First-principles data

- SrMg5N2Sb2 [I4/mmm]: DFT (PBEsol) formation energy -0.69 eV atom⁻¹